Computed values

Ta3WTi2C6 (space group P-3m1), -1% uniaxial strain along [11-20]; r²SCAN+rVV10; mean density of states in a window of roughly ±0.4 eV centred on EF: 0.311 states/eV per atom; E_strained − E_unstrained: 1.689 meV per atom; stress along the uniaxial loading direction (positive for tension): -5.297 GPa
Mg4Ta2Ni3Pd3 (space group P4/mmm); HSE06; E_form: -0.39 eV atom⁻¹
C2H4O2SSe (space group Pc, monoclinic); rev-vdW-DF2; calculated min. direct gap: 3.155 eV
Pt2BaAs (space group I-42d, tetragonal); OFR2; E_form: -0.79 eV atom⁻¹